First-principles data

Compound & Symmetry & Case & Theory & Remark & Result \\
\hline
adsorbate-free Mo(110) against model SiOCH (methylated a-SiO2, 2.8 Si-bound CH3 and 1.4 OH per square nanometre) & - & initial uptake of MoCl5 after the inhibitor acetylacetone (enol) (100 Pa; a full layer wherever it stays), 10 Pa precursor partial pressure & transition-state theory on optB88-vdW//r2SCAN+rVV10 (no better than guessing on published processes) & r2SCAN+rVV10 missed its lab check on sticking probabilities; first steps on ideal surfaces, not a film's selectivity; one patch of a glass that a learned potential made; the limits are for a further step that takes 1 s or no time; the slab may have a lower form; this approach missed its lab check on selectivity; uptake on Mo(110) is rough & lower limit of log10 of the uptake rate on Mo(110) over that on SiOCH (250 °C) -2.3; lower limit of log10 of the uptake rate on Mo(110) over that on SiOCH (400 °C) -4.8; lower limit of log10 of the uptake rate on Mo(110) over that on SiOCH (550 °C) -6.3; upper limit of log10 of the uptake rate on Mo(110) over that on SiOCH (250 °C) 2.3; upper limit of log10 of the uptake rate on Mo(110) over that on SiOCH (400 °C) 1.2; upper limit of log10 of the uptake rate on Mo(110) over that on SiOCH (550 °C) 1.0 \\
TiC & #225 & vacancy-mediated migration of Ni, substituting for C, as a complex with a vacant C site & r2SCAN meta-GGA & - & Bader charge of Ni (at the transition state) -0.75 e; magnetic moment of Ni (at the transition state) 0.0 μB; relaxation volume (at the transition state) 14.1 Å³; shortest Ni-C distance (at the transition state) 1.94 Å; shortest Ni-Ti distance (at the transition state) 2.23 Å \\
H/AlN(0001), with the reaction site excluded from the H coverage & - & reaction GaCH3(g) + NH2* → NH(GaH(CH3))* (insertion in a surface bond) at a surface Al atom, H on 3 of every 4 surface atoms, including a neighbouring Al, 1.00 nm² slab cell & rev-vdW-DF2//r2SCAN+rVV10 & not checked against measurements; a higher saddle may lie on the way; an electron probably moves on adsorption; the surface has already gained unpaired spins; the surface rearranged as it relaxed & activation barrier (from the adsorbed state) 0.85 eV \\
N on O's site in amorphous In-Ga-Zn oxide (In:Ga:Zn = 1:1:2) & - & at an O site originally bonded to Ga at 1.92 Å, Zn at 1.94 Å, Zn at 2.03 Å, In at 2.20 Å, Fermi level at the conduction band minimum, against ½N2 and ½O2 & DD-PBE0 & a learned potential made the glass; not checked against measurements, and a related check on crystals missed; one site in one model & formation energy (charge +1) 6.37 eV; formation energy (charge -1) 3.48 eV \\
zinc-blende InAs & - & Ge on the In site (Ge_In), defect charge +1, carrier-phonon scattering not included & r2SCAN + T-matrix and Boltzmann transport & this method missed its lab check on dopants that give free carriers; the defect's scattering is probably a little low; the host's gap nearly or wholly closes in this functional & threshold defect concentration (lowering the lattice thermal conductivity at 300 K by 10%) 3.3e+19 cm⁻³; threshold defect concentration (lowering the lattice thermal conductivity at 300 K by 50%) 6.6e+20 cm⁻³ \\
fluorinated bixbyite In2O3(111), with 3.4 F per nm² & - & reaction In* + F* + HCOOH(g) → In(HCOO)* + HF(g) at a top In atom (originally bonded to 3 O and 3 F), 1.78 nm² cell & ωB97M-V//r2SCAN+rVV10 & not checked against measurements; a state may be metastable & reaction energy of the ligand's uptake -0.11 eV \\
Ir(111) whose terrace holds 3.9 Cl atoms per nm² & - & etch step *IrCl3 + *Cl → IrCl4(g) (the Ir is an adatom, and takes Cl from the terrace), 1.02 nm² slab cell & r2SCAN+rVV10 & not checked against measurements; the open-shell product is less sure & reaction energy (to the separated products) 4.89 eV; desorption energy of the gaseous product 4.57 eV; desorption energy of the gaseous product (from its lowest adsorbed form found) 5.11 eV \\
a (110) superlattice of perovskite SrTiO3 and CaHfO3 & - & 1 and 1 cation planes in turn, stress-free, space group Ccc2, pseudocubic axes a ≤ b & DFT-LDA & not checked against measurements & lattice constant a 3.882 Å; lattice constant b 3.882 Å; lattice constant c 3.988 Å; volume per formula unit 60.08 Å³; mean bond angle at the anions that join octahedra 153.0 degrees; largest deviation of a cell angle from 90° 0.1 degrees \\
3C-SiC & - & missing Si atom paired with the H interstitial (v_Si–H_i), 3C polytype, charge 0, spin 3/2, about C3v symmetry, nucleus: H with 1 C at 1.10 Å, part of the defect, 2.54 Å from the atom with the most spin & DD-PBE0 on HSE06 geometries & a state with opposed spins is lower; not HSE06's ground state & isotropic ¹H hyperfine coupling a 5.04 MHz; axial ¹H hyperfine coupling b (A∥ = a + 2b) 2.73 MHz; net spin on the atom (in its Voronoi cell) 0.096 electrons \\
fluorosilicate glass (SiOF) with 7% F (modelled as Si36F8O68) & - & one He atom & transition-state theory on r2SCAN on r2SCAN+rVV10 geometries & not checked against measurements; the glass is a bond-switching model; uncertain by an order of magnitude or more; a real film may be far more permeable & log10 of the permeability in mol/(m s Pa) (dilute gas, 25 °C, median over 5 cells) -16.6; log10 of the permeability in mol/(m s Pa) (dilute gas, 200 °C, median over 5 cells) -15.2; log10 of the permeability in mol/(m s Pa) (dilute gas, 400 °C, median over 5 cells) -14.5; log10 of the permeability in mol/(m s Pa) (dilute gas, 900 °C, median over 5 cells) -13.8 \\
gaseous S(O)H⁺ & - & singlet, cation of: hydridooxosulfur & ωB97X-D3(BJ) & - & harmonic wavenumber (mode 1 of 3 in ascending order) 1119 cm-1; harmonic wavenumber (mode 2 of 3 in ascending order) 1340 cm-1; harmonic wavenumber (mode 3 of 3 in ascending order) 2460 cm-1 \\
clean W(110) surface & - & MoOCl4 adsorbed on a full inhibitor layer of butanethiol (bound by BuSH → C4H9* + S* + ½ H2; 2.7 per nm²), 1.48 nm² periodic slab, gas held at 10 Pa & transition-state theory on rev-vdW-DF2//r2SCAN+rVV10 & not checked against measurements; the inhibitors move aside, over an unknown barrier; with estimated vibrations & log10 of the equilibrium fractional coverage by the intact molecule, ignoring reactions (400 °C) -0.2 \\
Cu2O(100) with a bridging OH density of 5.6 nm⁻², as a model of the native oxide on Cu & - & reaction O-[C4H12NSi]* + MoCl5 → O-MoCl4* + [C4H12NSi]Cl at a full inhibitor layer of bis(dimethylamino)dimethylsilane (bound by SiMe2(NMe2)2 + H* → SiC4H12N* + C2H7N; 1.4 per nm²), in-plane cell area 1.43 nm² & optB88-vdW//r2SCAN+rVV10 & not checked against measurements & transition-state energy (relative to the separated reactants) 0.19 eV; activation barrier (from the adsorbed state) 1.99 eV; reaction energy (from the separated reactants to the adsorbed products) -1.19 eV; reaction energy (from the separated reactants to the separated products) -1.22 eV \\
SiCl4/Si(111):Cl, with each top-layer Si bonded to a single Cl & - & molecular adsorption, coverage 0.87 nm⁻² & r2SCAN+rVV10 & - & net Bader charge on the adsorbate 0.01 e; vacuum level shift on adsorption 0.00 eV \\
isolated Be⁰–K⁰ atom pair & - & pair potential normalized to the Coulomb repulsion of the bare nuclei, lowest electronic state obtained & scalar-relativistic r2SCAN & not checked against measurements & screening function (0.7 Å apart) 0.0653; screening function (0.8 Å apart) 0.0503; screening function (0.9 Å apart) 0.0376; screening function (1 Å apart) 0.0278; screening function (1.1 Å apart) 0.0207; screening function (1.2 Å apart) 0.0156 \\
rhombohedral YOF & - & P interstitial (P_i) & r2SCAN meta-GGA & this charge state isn't settled & Bader charge of the P atom (defect charge +5) 3.87 e; Bader charge of the P atom (defect charge +3) 2.28 e; Bader charge of the P atom (defect charge +1) 0.92 e; Bader charge of the P atom (defect charge -1) -0.42 e; Bader charge of the P atom (defect charge -3) -1.74 e \\
reaction Mo((CH3)3CN)2(N(CH3)2)2* → Mo((CH3)3CN)2(CH3NCH2)(N(CH3)2)* + H* on Mo(110) precovered with 3.4 N(CH3)2 per nm² & - & slab cell with a surface area of 1.75 nm² & optB88-vdW//rev-vdW-DF2 & the same calculation in rev-vdW-DF2 missed its lab check on clean surfaces' barriers; the layer rearranges into a higher form than its reference, and a lower one may exist; it binds differently on the clean surface & energy of the transition state less that on the clean surface, both relative to the gas 4.54 eV \\
In-Ga-Zn oxide (amorphous, 3:1:1 metal atomic ratio) & - & O atom (bonded to 3 In and 1 Ga at 2.13 to 2.17 Å), quenched structure 1, no defects & LAK on r2SCAN geometries & such values missed their lab check; a learned potential made the glass & quadrupole coupling C_Q of ¹⁷O 1.68 MHz \\
the reaction CH3CH2CC* → CH3CHCC* + H* on Co/Si-terminated CoSi2(110) & - & - & harmonic transition-state theory on optB88-vdW//rev-vdW-DF2 & the same calculation in rev-vdW-DF2 missed its lab check on barriers & log10 of the forward rate constant in s⁻¹ (200 °C) 3.9; log10 of the forward rate constant in s⁻¹ (300 °C) 5.4; log10 of the forward rate constant in s⁻¹ (400 °C) 6.4; log10 of the backward rate constant in s⁻¹ (300 °C, per site at unit coverages) 7.7 \\
a-InGaZnO4 (cooling rate 270 K/ps) & - & O atom (neighbours Zn at 1.84 Å (which has 3 O), In at 2.09 Å (6 O), In at 2.11 Å (6 O); 3.0 Å from the defect) at an O vacancy (charge 0; the missing O was bonded to 1 In, 1 Ga and 2 Zn; nearest metals Ga at 1.7 Å, In at 1.8 Å, Zn at 2.5 Å, Zn at 2.6 Å and Ga at 3.4 Å) & HSE06 on r2SCAN geometries & such values missed their lab check; a learned potential made the glass & quadrupole coupling C_Q of ¹⁷O 4.23 MHz; field-gradient asymmetry η 0.35 \\
a free-standing (100) film of 6 cation layers cut from non-polar orthorhombic (Pbcn) ZrO2 & - & indexed on a 5.0 × 5.6 × 5.2 Å cell, with 2 H2O taken up on each face per 29 Å² cell & r2SCAN+rVV10 & not checked against measurements; the Pbcn crystal isn't quite a minimum; sensitive to the arrangement of H; the k-mesh can miss a band edge & ionisation energy (mean of both faces) 6.13 eV; electron affinity (mean of both faces) 1.29 eV; computed band gap (counting any surface states) 4.8 eV \\
In-Ga-Zn oxide (amorphous, 1:3:2 metal atomic ratio) & - & O atom (bonded to 1 In and 2 Ga at 1.82 to 2.09 Å), quenched structure 5, no defects & r2SCAN with semicore states & such values missed their lab check; a learned potential made the glass & quadrupole coupling C_Q of ¹⁷O 6.08 MHz \\
a-SiO2 with 4.1 surface OH sites per nm² & - & band of the symmetric N-C stretch of CH3 bonded to N (mixed with the rock of CH3 bonded to N; one mode per cell) at the reacting site after the step O-H* + SiMe3(NMe2) → O-SiMe2(NMe2)* + CH4, 1.5 nm² per periodic cell & r2SCAN+rVV10 & one small patch, and a learned potential made the glass; the product may have lower forms & mean length of the stretching bonds 1.473 Å \\
Si dangling bond (back-bonded to two Ge and one Si) near the HfO2/SiO2/Si0.75Ge0.25(001) interface with Si0.75Ge0.25 strained to Si & - & 0.6 Å into the Si0.75Ge0.25 from interface 4, the lower (001) face of Si0.75Ge0.25 against SiO2, total charge -1, reaction: Si-H + H in a bond of the channel → bare Si + H2 & r2SCAN + transition-state theory with a kT/h prefactor & one path at one site in one model; the bonds that change differ from those named; the same calculation in HSE06 missed its lab check & log10 of the zero-point-corrected forward rate per second (at 125 °C) 1.2; log10 of the zero-point-corrected forward rate per second (at 400 °C) 6.2; log10 of the zero-point-corrected reverse rate per second (at 125 °C) 9.4; log10 of the zero-point-corrected reverse rate per second (at 400 °C) 11.1 \\